Simulation summary

Nb3TaC4 (Pm-3m) by DFT (r2SCAN) → a-axis length 4.477 Å
HgRb2C4N4 (Fd-3m) by hybrid DFT (HSE06) → a-axis length 9.414 Å, cell parameter along the c axis 13.31 Å
ZnRh3 (I4/mmm) by DFT (r2SCAN) → a-axis length 3.790 Å, cell parameter along the c axis 7.566 Å
Sn3Ge12Si (P3m1), C_{Sn} (site 2 of 3), on 1 of 9 sublattice sites by DFT (r2SCAN) → a-axis length 4.068 Å, cell parameter along the c axis 26.75 Å, mean dopant-site bond length (CN = 4) 2.085 Å, lattice volume change on a per-atom basis -3.526 %
wurtzite SiC, Ir_{Si}, 4.17% Ir-doped by DFT (r2SCAN) → a-axis length 3.092 Å, cell parameter along the c axis 5.058 Å, mean dopant-site bond length (CN = 4) 2.022 Å, lattice volume change on a per-atom basis 1.264 %
Tl2CoGeO6 (R3), Si_{Tl} (site 2 of 2), on 1 of 8 sublattice sites by DFT (r2SCAN) → a-axis length 5.366 Å, cell parameter along the c axis 13.37 Å, mean dopant-site bond length (CN = 3) 1.767 Å, lattice volume change on a per-atom basis -2.352 %
BiAuNa2 (Cmcm), Sn_{Bi}, on 1 of 8 sublattice sites by DFT (r2SCAN) → a-axis length 9.486 Å, lattice constant b 7.540 Å, cell parameter along the c axis 5.927 Å, mean dopant-site bond length (CN = 2) 2.698 Å, lattice volume change on a per-atom basis -0.559 %
VMo3Se7Te (P3m1), S_{Se} (site 4 of 7), on 1 of 21 sublattice sites by r2SCAN+D3(BJ) → a-axis length 3.332 Å, cell parameter along the c axis 26.06 Å, mean dopant-site bond length (CN = 3) 2.364 Å, lattice volume change on a per-atom basis -0.462 %